1. Ca$_{6}$NbO$_{8}$ [Fm-3m, No. 225]: r2SCAN largest local spin moment inside an integration sphere 0.43 μB